Calculated properties

[RPBE] Y adatom on Fe(100): energy change for site exchange with a surface atom = -0.403 eV